| Formula | Symmetry | Case | Method | Remark | Result |
|---|---|---|---|---|---|
| elemental ruthenium (Ru) | No. 225 | Ru-site Ge at the (111) ISF | r2SCAN (VASP) | - | relaxation volume far from the fault 1.4 Å^3 |
| SiO2 on the polar faces of 4H-SiC (model 2) | - | model's 7 C atoms bonded to three Si and one H in the 4H-SiC in a stack | PBEsol on HSE06 geometries | atoms' shifts narrowly missed their lab check; one small model of the interface | mean initial-state C 1s binding-energy shift (relative to the mean line inside the 4H-SiC) -0.08 eV; lowest initial-state C 1s binding-energy shift (relative to the mean line inside the 4H-SiC) -0.22 eV; highest initial-state C 1s binding-energy shift (relative to the mean line inside the 4H-SiC) 0.50 eV |
| gaseous GaCl(SMe) | - | name: chloro(methanethiolato)gallium | ωB97M-V//ωB97X-D3(BJ) | not checked against measurements | first adiabatic ionization energy 7.37 eV |
| gaseous AlCl3(thf) | - | name: trichloro(tetrahydrofuran)aluminium | PBE0-D3(BJ)//ωB97X-D3(BJ) | not checked against measurements; the ion is at best metastable; a dipole-bound anion wouldn't show in this basis | AEA (anion consists of loosely bound fragments) 0.21 eV |
| a-In–Ga–Zn–O with cation ratio In:Ga:Zn = 2:1:2 | - | O atom (bonded to 1 In and 3 Zn; 3.42 Å from the defect) at interstitial H (charge -1; as H on metal; nearest metals In at 1.9 Å, In at 2.0 Å, Zn at 3.1 Å, Zn at 3.3 Å and Zn at 3.5 Å) | r2SCAN meta-GGA | not checked against measurements; a learned potential made the glass; usually not the lowest form at this charge; includes a lasting rearrangement of the glass; without the cell's charged background, about 0.2 eV higher per unit of positive charge; with the core hole its sign may differ | initial-state oxygen 1s core-electron binding energy minus its mean value in the film without defects -0.06 eV; initial-state contribution to the O 1s binding energy shift, referenced to the same atom with no defect present 0.12 eV |
| gas-phase reaction AlMe2Cl(NCMe) → AlMe2Cl + MeCN | - | NCMe: acetonitrile | ωB97M(2)//PBE0-D3(BJ) | this method missed its lab check | ΔH_diss(298 K) of the bond 80.9 kJ/mol |
| clean Si(001)-(2×1) apart from the reaction site | - | reaction SbH* → Sb* + H* (decomposition of an adsorbed fragment; the group's H moves to a surface Si atom that is two bonds from its site) bridging the two atoms of one dimer (Si and Si), A = 2.36 nm² per surface cell | transition-state theory on r2SCAN+rVV10 | this method missed its lab check on barriers | log10[k(400 °C)/s⁻¹] 10.1; log10[k(600 °C)/s⁻¹] 10.7; log10[k(800 °C)/s⁻¹] 11.1; log10[k(1000 °C)/s⁻¹] 11.4 |
| H2 on Ni-terminated δ-Ni2Si(100), axes b < a < c | - | - | detailed balance with unit sticking on RPBE//rev-vdW-DF2 | the same calculation in rev-vdW-DF2 missed its lab check on binding energies | log10 of the thermal desorption rate constant k_des in s⁻¹ at 200 °C 11.2; log10 of the thermal desorption rate constant k_des in s⁻¹ at 300 °C 11.8; log10 of the thermal desorption rate constant k_des in s⁻¹ at 400 °C 12.1 |
| a-In–Ga–Zn–O with cation ratio In:Ga:Zn = 2:2:1 | - | O atom (bonded to 2 In and 1 Ga at 2.00 to 2.12 Å), quenched, defect-free, sample ID 6 | r2SCAN with semicore states | such values missed their lab check; a learned potential made the glass | oxygen-17 quadrupolar coupling C_Q 3.42 MHz |
| a-In–Ga–Zn–O with cation ratio In:Ga:Zn = 4:2:3 | - | O atom (bonded to 2 In and 2 Zn; 2.21 Å from the defect) at interstitial H (charge -1; as a hydroxyl; nearest metals Zn at 2.3 Å, Zn at 2.5 Å, Zn at 2.7 Å, In at 2.7 Å and In at 2.8 Å) | r2SCAN meta-GGA | not checked against measurements; a learned potential made the glass; it may ionize in a larger cell; metals trap two of the electrons, and in HSE06 such forms are almost never as stable as charge +1; without the cell's charged background, about 0.2 eV higher per unit of positive charge; with the core hole its sign may differ | initial-state oxygen 1s core-electron binding energy minus its mean value in the film without defects -0.25 eV; initial-state contribution to the O 1s binding energy shift, referenced to the same atom with no defect present 0.22 eV |
| amorphous Ga-Zn-O with Ga:Zn = 1:1 | - | H atom (neighbours Zn at 1.65 Å (which has 3 O), Zn at 1.89 Å (4 O); nearest O at 2.54 and 2.69 Å) at interstitial H (charge -1; as H on metal; nearest metals Zn at 1.7 Å, Zn at 1.9 Å, Ga at 2.4 Å, Ga at 3.2 Å and Zn at 3.3 Å) | LAK on r2SCAN geometries | such values missed their lab check, which had only other elements; a learned potential made the glass; usually not the lowest form at this charge | NQCC C_Q for ²H 0.047 MHz; EFG asymmetry parameter η 0.46 |
| diffusion of the Al vacancy along the (10-14) twin boundary in corundum Al2O3 | - | charge -3 | DD-PBE0 | not checked against measurements; no finite-size charge correction; the two grains differ in potential | migration energy along [-12-10] 1.77 eV; migration energy along [-2021] 2.18 eV; excess migration barrier over bulk for the easiest direction -0.47 eV |
| CH3N(C)CH2CNCH3 adsorbed on Ni(111) | - | - | optB88-vdW//rev-vdW-DF2 | the same calculation in rev-vdW-DF2 missed its lab check | formation energy relative to CH4(g), NH3(g) and H2(g) 4.95 eV |
| a-SiCN:H with 39 at.% H (modeled as Si36N22C28H54) | - | reaction Si-H + H2 → Si-H + H2 of one molecule with one Si-H bond, one typical bond, r(Si–H) = 1.48 Å, CN(attacked Si) = 1 H + 1 N + 2 C, CN(leaving H) = 1 Si | rev-vdW-DF2 on r2SCAN+rVV10 geometries | the same calculation in r2SCAN+rVV10 missed its lab check on reaction energies; the glass is a bond-switching model; an exchange, so it measures only a rearrangement of the glass | ΔE_rxn (vs. free molecule + empty glass, by-product removed to the gas phase, negative = favourable) 0.00 eV |
| gallium monoarsenide (GaAs) | No. 216 | As recoil, primary knock-on atom with 4 bonds to gallium, 0 K simulation cell of 144 atoms, launched roughly 3° off [111] and 68° from head-on toward a bonded neighbor, launch line passing 2.1 Å from the gallium atom 4.2 Å ahead | r2SCAN molecular dynamics | not checked against measurements | displacement threshold T_d for residual damage of any type 11.4 eV; TDE for Frenkel pair production (PKA or any other atom) 11.4 eV |
| clean (110) surface of molybdenum | - | C atom (bonded to H and 2 C, and to Mo of the surface; one of 2 alike) of intact adsorbed Pt(MeCp)Me3, 0.89 nm⁻² coverage | PBEsol ΔSCF on r2SCAN+rVV10 geometries | not checked against measurements; partly dissociated, with a bond stretched by over 18% | core-level C 1s binding-energy shift (relative to C bonded to H, 2 C and Pt in gaseous Pt(MeCp)Me3, 1.42, 1.43 and 2.33 Å from its heavy neighbours, after adding the adsorbate-free surface's work function) -1.70 eV |
| cadmium(II) telluride (CdTe) | No. 216 | Shockley partial with its Burgers vector at 30° to the dislocation line, Burgers vector 1/6⟨112⟩, line along ⟨110⟩, glide plane (111), core structure: glide set, unreconstructed, dipole array with cores 22 Å apart | r2SCAN meta-GGA | not checked against measurements | average dislocation core energy of the Cd-core and Te-core dislocations, core cutoff radius b 0.100 eV/Å; average line energy of the Cd- and Te-terminated dislocation cores, sum of core, elastic strain and fault terms 0.204 eV/Å; prelogarithmic energy factor 0.054 eV/Å; excess volume per unit length, mean of the Cd and Te cores 1.4 Å³/Å |
| gaseous AgCl(CNMe) | - | name: chloro(methyl isocyanide)silver | PBE0-D3(BJ)//ωB97X-D3(BJ) | not checked against measurements | IE_v 9.08 eV; first adiabatic ionization energy 9.06 eV; adiabatic electron affinity EA_ad 0.70 eV; vertical detachment energy (VDE) of the anion 1.83 eV |
| NiSi thermal ALD on Ni/Si-terminated NiSi(111) using Ni(allyl)Cp followed by Si2H6 | - | doses: 10 Pa for 2 s then 100 Pa for 10 s, with 5 s purges | a mean-field microkinetic model on rev-vdW-DF2 (worse than guessing on published processes) | this model missed its lab check; the model has no sink for the precursor's carbon, so any that stays limits growth; no growth of NiSi, with solid C favoured; that may be false, as this functional puts deposition too far uphill; not yet steady | net growth per cycle (GPC) of Ni at 100 °C 0.00 atoms/nm²; net growth per cycle (GPC) of Si at 100 °C 0.00 atoms/nm²; net growth per cycle (GPC) of Ni at 300 °C 0.0073 atoms/nm²; net growth per cycle (GPC) of Si at 300 °C 0.015 atoms/nm² |
| amorphous SiO2 bearing 4.1 silicon-bound CH3 groups per square nanometer | - | Cl atom (in Cl3Zr; bonded to Zr; one of 3 alike) of reacted ZrCl4 (split into Cl3Zr (on O) and Cl (on Si)), 0.69 nm⁻² coverage | PBEsol ΔSCF on r2SCAN+rVV10 geometries | its lab check passed, but had no case like this; one small patch, and a learned potential made the glass; other products may be lower | chlorine 2p3/2 ionisation energy referred to the adsorbate-free surface's vacuum level after calibration against a single measured line 204.52 eV |
| W adatom on W(211) | - | - | transition-state theory on r2SCAN+rVV10 with PBEsol's prefactor | this method missed its lab check on barriers; the program warned about an electronic state; the slab's magnetism may be an artefact | site-to-site jump frequency per path along the second-easiest direction at 25 °C 2.2e-40 s⁻¹; site-to-site jump frequency per path along the second-easiest direction at 100 °C 6.2e-30 s⁻¹; site-to-site jump frequency per path along the second-easiest direction at 250 °C 5e-18 s⁻¹; site-to-site jump frequency per path along the second-easiest direction at 400 °C 2e-11 s⁻¹ |
| hydroxyl-terminated monoclinic-phase ZrO2(-111) carrying 4.5 bridging OH groups per nm², after 0.8 OH groups per nm² were each replaced by one Cl | - | surface area of 1.33 nm² per cell | r2SCAN+rVV10 | from a provisional projection | mean ICOHP of the intact Zr–O back bonds before modification, for surface Zr bonded to 1 Cl of the added atoms -3.87 eV; final-state average ICOHP of the unbroken back bonds to O of surface Zr atoms having 1 added Cl neighbours -4.00 eV |
| thermal ALD cycle MoBr4 → purge → Si2H6 → purge for MoSi2 on Si-terminated MoSi2(112) of the tetragonal phase | - | doses: 10 Pa for 2 s then 100 Pa for 10 s, with 5 s purges | a mean-field microkinetic model on optB88-vdW//rev-vdW-DF2 (worse than guessing on published processes) | this model missed its lab check; growth from the precursor alone may be false; some by-products' volatility is assumed; saturation is unsure, as dense layers rebuild the surface; no growth of MoSi2, with solid MoBr2 favoured; that may be false, as this functional puts deposition too far uphill; not yet steady | net growth per cycle (GPC) of Mo at 200 °C 0.024 atoms/nm²; net growth per cycle (GPC) of Si at 200 °C 0.00 atoms/nm² |
| clean (111) surface of iridium | - | surface Ir atom (bonded to 9 Ir, and to Si of the adsorbate; 0.1 Å above the adsorbate-free surface's top heavy atom; one of 2 alike) beside the adsorbed product of the step SiMe3* → SiMe2* + Me* (earlier: SiMe3(NMe2) dissociates at its bond to NMe2), 0.98 nm⁻² coverage | PBEsol ΔSCF on r2SCAN+rVV10 geometries | its lab check passed, but had no case like this; the product may have lower forms | Ir 4f7/2 core-electron binding energy (CEBE) from E_F on a scale anchored to one measured line 60.38 eV; Ir 4f7/2 binding energy shift relative to the substrate peak -0.43 eV |
| clean W(110) vs. amorphous SiO2 with 4.1 OH/nm² | - | initial uptake of (cyclopentadienyl)tris(dimethylamido)hafnium after the inhibitor bis(dimethylamino)dimethylsilane (100 Pa; a layer with a one-molecule gap in each cell wherever it stays), P_prec = 10 Pa | transition-state theory on rev-vdW-DF2//r2SCAN+rVV10 (no better than guessing on published processes) | this method missed its lab check on sticking probabilities; first steps on ideal surfaces, not a film's selectivity; one patch of a glass that a learned potential made; the slab has a lower form; this approach missed its lab check on selectivity; uptake on SiO2 may be too high; uptake on W(110) may be too high | lg of the substrate-to-substrate uptake rate ratio, W(110) divided by SiO2, T = 150 °C 0.8; lg of the substrate-to-substrate uptake rate ratio, W(110) divided by SiO2, T = 250 °C 1.9 |
| MgNi6Si6 | No. 191 | at the r2SCAN equilibrium geometry | LAK + Boltzmann transport with a constant mean free path | not checked against measurements | Δρ_⊥/ρ_0 (orbital, averaged over three axes, Bλ = 100 T·nm) 1.9 %; Δρ_⊥/ρ_0 (orbital, averaged over three axes, Bλ = 1000 T·nm) 47 %; ordinary (orbital) longitudinal magnetoresistance averaged over three axes at a field–mean-free-path product of 100 T nm 1.0 %; ordinary (orbital) longitudinal magnetoresistance averaged over three axes at a field–mean-free-path product of 1000 T nm 19 % |
| reaction [Ga(H2O)6]³⁺ + NH2OH ⇌ [Ga(NH2OH)(H2O)5]³⁺ + H2O in aqueous solution | - | ligand, in any protonation state: hydroxylamine | ωB97M-V/C-PCM//B3LYP-D4 with no outer waters | the same calculation in ωB97M-V/SMD missed its lab check | log K for binding at 25 °C 7.7 |
| (0001)-oriented 4H-SiC with a single OH attached to every outermost silicon atom | - | Si atom (in C3H9Si; bonded to 3 C, and to O of the surface) of the adsorbed product of the step O-H* + SiMe3(NMe2) → O-SiMe3* + HNMe2, 1.02 nm⁻² coverage | PBEsol ΔSCF on r2SCAN+rVV10 geometries | its lab check passed, but had no case like this; an idealized termination; the product may have lower forms | silicon 2p3/2 ionisation energy referred to the adsorbate-free surface's vacuum level after calibration against a single measured line 105.69 eV; Si 2p3/2 binding energy shift relative to the substrate peak 0.40 eV |
| reaction 3 RuSi(s) + Ru(acac)3(g) → 3 SiO2(s) + 4 Ru(s) + 39/4 C(s) + 21/4 CH4(g) | - | acac: acetylacetonate | rev-vdW-DF2 | this method missed its lab check, putting depositions too far uphill | reaction energy (electronic) -15.45 eV; reaction Gibbs energy at 200 °C with all gaseous species at partial pressures of 1 bar -17.51 eV; reaction Gibbs energy at 300 °C with all gaseous species at partial pressures of 1 bar -17.87 eV; reaction Gibbs energy at 400 °C with all gaseous species at partial pressures of 1 bar -18.21 eV |
| polar orthorhombic Hf0.5Zr0.5O2 (space group 29) with a cation-site Ti fraction of 6.25% | - | single-domain (111) epitaxial film at -1% in-plane biaxial strain, single Hf15Zr15Ti2O64 SQS, 1 ∥ long axis, 3 ∥ polarization defined relative to the fluorite phase | r2SCAN meta-GGA | not checked against measurements | stress-form piezoelectric constant (e33) -1.71 C m⁻²; stress-form piezoelectric constant (e31) -2.28 C m⁻²; stress-form piezoelectric constant (e32) -1.99 C m⁻²; stress-form piezoelectric constant (e15) -0.41 C m⁻²; stress-form piezoelectric constant (e24) 0.72 C m⁻² |
| AlBr2I* on Al-terminated Al3Ta(110) | - | - | rev-vdW-DF2 | this method missed its lab check | adsorption energy E_ads (negative = bound) -2.53 eV; reaction energy to form it from solid aluminum and gaseous HBr, HI and H2 -5.43 eV |
| gaseous SnH3Me | - | name: trihydrido(methyl)tin | ωB97X-D3(BJ) | - | Hirshfeld charge on Sn 0.39 e; Hirshfeld charge on each terminal H atom bonded to the central Sn -0.09 e; Hirshfeld charge of the methyl ligand -0.11 e |